First-principles data

The reaction PH3(g) + Cl* → PH2* + HCl(g) (exchange with a surface group; the two bonds swap partners) at a surface Si atom on chlorine-covered silicon (001) 2×1 surface (A = 2.36 nm² per surface cell) was studied in rev-vdW-DF2//r2SCAN+rVV10 (remark: not checked against measurements), where its E_ads before reaction (negative = bound) equals -0.12 eV, its reaction energy with both reactants and products at infinite separation equals 0.42 eV and its product-complex energy relative to the separated reactants (products adsorbed, not yet desorbed) equals 0.72 eV.
the [Zn(C2H3N3)(H2O)5]2+ cation in aqueous media (octahedral, singlet, ligand bound by 1 ring N, protonated at ring N; ligand, in any protonation state: 1,2,4-triazole) was studied in B3LYP-D4/C-PCM with no outer waters, where its highest ν_harm equals 3827 cm⁻¹.
gaseous HfF4(AsH3)⁻ (doublet, anion of: (arsine)tetrafluorohafnium) was studied in ωB97X-D3(BJ), where its widest F–Hf–F angle equals 163 °.
Within r2SCAN + spin-orbit coupling + Boltzmann transport with a constant mean free path, ReSi [P213] (r2SCAN structure) (remark: the same calculation in r2SCAN missed its lab check; the mean Hall coefficient's sign depends on the scattering that is assumed) is found to have an apparent carrier density 1/(e·abs(⟨RH⟩)) at 295 K of 23.6 ×10²² cm⁻³ and a Hall mobility per nm of mean free path at 295 K of 0.191 cm²/Vs.
the reaction Ti(NH3)(Cp)* → Ti(NH2)(Cp)* + H* on N/Ti-terminated TiN(100) was studied in harmonic transition-state theory on optB88-vdW//rev-vdW-DF2 (remark: the same calculation in rev-vdW-DF2 missed its lab check on barriers), where its log10(k1/s⁻¹), forward step, T = 200 °C equals 9.2, its log10(k1/s⁻¹), forward step, T = 300 °C equals 9.7, its log10(k1/s⁻¹), forward step, T = 400 °C equals 10.1 and its common logarithm of the rate constant of the back reaction in s⁻¹ per site, at 300 °C and unit coverages equals 1.7.
aqueous-phase Si–O bond scission by H3PO4 in the Si model cluster SiH(SiH3)2-OH (adduct-free direct pathway, 1 M etchant, 3 added explicit waters) was studied in r2SCAN-D4/SMD//B3LYP-D4 (remark: this method missed its lab check), where its effective activation Gibbs energy at 25 °C (maximum rise above the lowest preceding minimum, reactants included) equals 57.2 kJ/mol and its decadic logarithm of the Eyring–Polanyi rate per bond in s⁻¹ at 25 °C with etchant at 1 mol dm⁻³ equals 2.8.
Zn-site-doped ZnO (P63mc, [B]/([B]+[Zn]) = 2.78%, N_B = 1.2×10²¹ cm⁻³) (periodic neutral impurities, r2SCAN lattice of the undoped host, spin-orbit coupling neglected) was studied in TASK on r2SCAN geometries (remark: the same calculation in HSE06 missed its lab check), where its calculated electron-induced band gap change in the pristine host (jellium model, equal carrier density) equals -0.068 eV, its blue shift of the absorption edge of the undoped host at the same electron concentration in jellium equals 1.225 eV, its optical mass m_opt with the donors replaced by host atoms and jellium at the same free-electron count equals 0.458 m₀ and its unscreened Drude plasma energy with the dopants replaced by jellium at the same free-electron density equals 1.88 eV.
Within HSE06 ΔSCF on r2SCAN+rVV10 geometries, a C atom (in C13H17HfO; bonded to 3 H and C; one of 2 alike) of the adsorbed product of the step O-H* + Hf(MeCp)2Me(OMe) → O-Hf(MeCp)2(OMe)* + CH4 on (101) face of alpha-cristobalite SiO2 carrying 4.9 hydroxyls per square nanometre as single silanols (surface coverage 0.61 nm⁻²) (remark: not checked against measurements; the product may have lower forms) is found to have a core-level C 1s binding-energy shift (relative to C bonded to 3 H and C in gaseous Hf(MeCp)2Me(OMe)) of -0.18 eV.
The etch step SOCl2(g) → Cl (on 1 Mg) + SOCl (on 2 Mg and 1 O) (SOCl2 breaking its S-Cl bond) on clean MgO(100) (simulation cell of 1.41 nm²) was studied in transition-state theory on r2SCAN+rVV10 (remark: not checked against measurements; a lower path may exist), where its log₁₀ of the barrier-crossing rate (s⁻¹ per free site) from the gas phase at 250 °C and 1 Torr equals 0.5, its log₁₀ of the barrier-crossing rate (s⁻¹ per free site) from the gas phase at 600 °C and 1 Torr equals 0.6, its log10 k (k in s⁻¹, reaction from the adsorbed state, 25 °C) equals 0.2, its log10 k (k in s⁻¹, reaction from the adsorbed state, 250 °C) equals 5.4 and its log10 k (k in s⁻¹, reaction from the adsorbed state, 600 °C) equals 8.1.
Within PBEsol on HSE06 geometries, the model's 13 Zn atoms bonded to four O in the amorphous InGaZnO4 in a stack of amorphous HfO2 on amorphous InGaZnO4 (remark: atoms' shifts narrowly missed their lab check; one small model of the interface) is found to have a site-averaged Zn 2p XPS binding energy shift from the mean peak position inside the amorphous InGaZnO4 (initial-state approximation) of -0.10 eV, a minimum initial-state Zn 2p core-level shift relative to the mean line inside the amorphous InGaZnO4 of -0.72 eV and a maximum initial-state Zn 2p XPS chemical shift, measured from the mean peak position inside the amorphous InGaZnO4 of 0.57 eV.
Within r2SCAN-D4//ωB97X-D3(BJ), the gas-phase ion-pair formation e⁻ + SbPhCl2 → SbCl2⁻ + Ph⁺ + e⁻ (remark: not checked against measurements; a ground state's spin is unsure) is found to have a thermodynamic threshold energy at 0 K of 9.19 eV.
A C atom (bonded to 3 H and N; one of 6 alike) of intact adsorbed ZrCp(NMe2)3 on clean Mo(110) (surface coverage 0.89 nm⁻²) was studied in r2SCAN ΔSCF on r2SCAN+rVV10 geometries (remark: its lab check passed, but had no case like this), where its C 1s binding energy (referenced to the Fermi level, calibrated to one measured line) equals 285.67 eV.